individual Zr atom on the (111) surface of Pd by transition-state theory on PBEsol (remark: the same calculation in r2SCAN+rVV10 missed its lab check on barriers) → site-to-site jump frequency per path along the easiest direction at 25 °C 1.3e+10 s⁻¹, site-to-site jump frequency per path along the easiest direction at 100 °C 3.8e+10 s⁻¹, site-to-site jump frequency per path along the easiest direction at 250 °C 1.3e+11 s⁻¹
gas-phase reaction MoI₄ + HCl → MoClI₃ + HI by ωB97M-V//ωB97X-D3(BJ) (remark: this method missed its lab check on activation energies; part of the path wasn't followed, so the barrier may be higher) → enthalpy barrier at 298 K with respect to the free reactants on the triplet potential energy surface 46.0 kJ/mol
ZnO, complex formed by a sodium-on-zinc substitution and a lithium-on-zinc substitution, charge -1, spin 1/2, about C1 symmetry, nucleus: Na with 4 O at 2.15 to 2.28 Å, part of the defect, 2.28 Å from the atom with the most spin by r2SCAN on HSE06 geometries → C_Q(²³Na) 2.89 MHz, Voronoi atomic spin population ρ 0.006 electrons
As on Si's site near the interface of pseudomorphic Si0.75Ge0.25 on Si(001), 2.0 Å into the Si from interface 1, at a site bonded to 4 Si, Fermi level at the VBM of Si0.75Ge0.25, against grey As and Si by DFT-r2SCAN (remark: one site in one model; not checked against measurements) → formation energy of the +1 charge state 0.01 eV
gas-phase dissociative ionization e⁻ + ZrPh(OMe)3 → Zr(OMe)3⁺ + Ph + 2 e⁻ by B2GP-PLYP-D3(BJ)//ωB97X-D3(BJ) (remark: not checked against measurements) → minimum energy thermochemically required for the reaction at 0 K 9.44 eV
bare silicon (001) surface with a 2×1 reconstruction, band of the bend of SiH bonded to Ge and two Si (2 modes per cell) at the reacting site after the step Si2H6(g) → Si2H5* + H* (at the two atoms of one dimer (bare Si and bare Ge)), 2.4 nm² cell by r2SCAN+rVV10 (remark: not checked against measurements; the product may have lower forms) → IR intensity per cell with the field normal to the surface 0.4 km/mol
amorphous oxide with a metal composition of In:Ga:Zn = 4:1:1, In atom (neighbours O at 2.06, 2.10, 2.14, 2.19 and 2.45 Å; nearest metal In at 3.09 Å; 2.26 Å from the defect) at an O vacancy (charge +2; the missing O was bonded to 3 In; nearest metals In at 2.3 Å, In at 2.5 Å, In at 2.8 Å, In at 3.0 Å and In at 3.1 Å) by HSE06 on r2SCAN geometries (remark: such values missed their lab check, which had only other elements; a learned potential made the glass) → quadrupole coupling constant C_Q of ¹¹⁵In 179 MHz, electric field gradient asymmetry parameter 0.69
(101)-oriented alpha-cristobalite SiO₂ with 4.9 Q3 Si-OH surface sites per nm², band of the bend of OH bonded to Si (mixed with the motion of the slab's own bonds; one mode per cell) at the reacting site before the step O-HfCl3* + H → O-HfCl2* + HCl (earlier: HfCl4 binds at O-H and loses Cl as HCl), 1.6 nm² cell by DFT-PBEsol (remark: such values missed their lab check in r2SCAN+rVV10; less sure, as it couples to atoms that were held) → harmonic vibrational wavenumber ν̃ 837 cm^-1
Ca/Mo-codoped ZrO₂ in the antipolar Pbca phase, 6.25 cation% Ca and 6.25 cation% Mo, stress-free, one quasi-random Zr28Ca2Mo2O64 cell by HSE06 on r2SCAN+rVV10 geometries (remark: not checked against measurements) → computed band gap (counting any defect levels) 3.24 eV
oxygen vacancy (V_O) in a-In₂O₃, 180-atom sample no. 1 by HSE06 + transition-state theory with r2SCAN prefactors (remark: a learned potential made the glass; not checked against measurements; corrected for the glass's own relaxation; a lower path may be missing) → common logarithm of the defect's diffusion coefficient in cm² s⁻¹, charge state +2, 100 °C -13.6
2H-MoS₂ (P63/mmc) with 12.5% of the Mo atoms replaced by Zr (2.3×10²¹ cm⁻³), bulk layered crystal, periodic array of neutral dopants, at the undoped r2SCAN+rVV10 lattice, no spin-orbit coupling by LAK on r2SCAN+rVV10 geometries (remark: not checked against measurements) → ε_v − ε_F for the undoped host with a jellium background at matched hole concentration 0.898 eV
0.25 ML O(fcc)/Ir(111)-(2×2), surface Ir atom (bonded to 9 Ir, and to Br of the adsorbate; 1.2 Å below the adsorbate-free surface's top heavy atom; one of 5 alike) beside reacted TiBr4 (split into Br3Ti (on Ir and O) and Br (on Ir)), coverage 0.98 per nm² by RPBE ΔSCF on r2SCAN+rVV10 geometries (remark: its lab check passed, but had no case like this; other products may be lower) → Ir 4f7/2 binding energy (referenced to the Fermi level, calibrated to one measured line) 60.49 eV, Ir 4f7/2 chemical shift referenced to the substrate's own Ir 4f7/2 line -0.32 eV
BN (space group No. 216), nitrogen-on-boron antisite, net spin 1 μB at charge +1 and 0 μB at charge 0 by DFT-HSE06 (remark: such values missed their lab check) → full width at half maximum of the emission band at 0 K for electron capture at charge +1 0.71 eV, luminescence band width at 0 K for capture of a hole by the defect with charge 0 0.71 eV
Si₂H₆ on EtCp-precovered (1.9 nm⁻²) Ni/Si-terminated NiSi(111), 1.54 nm² cell by optB88-vdW//rev-vdW-DF2 (remark: the same calculation in rev-vdW-DF2 missed its lab check on clean surfaces) → surface binding energy of the adsorbate, E_b (negative if bound) -0.60 eV
antiferrodistortive SrTiO₃, technetium-on-titanium substitution, charge +2, spin 1/2, about C1 symmetry, nucleus: Tc with 6 O at 1.82 to 1.98 Å, part of the defect and with the most spin by DFT-HSE06 (remark: transition-metal guests' couplings missed their lab check; some of the distortion may be the host's own; the orbital term is left out, and may be large) → technetium-99 anisotropic hyperfine coupling b (A∥ = a + 2b) -133 MHz
PtAl₂ (space group No. 225), fluorite-type structure, in shear on (111) along [1-10], other stresses relaxed by DFT-r2SCAN → minimum eigenvalue of the acoustic tensor at 7% shear strain 15.9 GPa, minimum eigenvalue of the acoustic tensor at 8.8% shear strain 9.5 GPa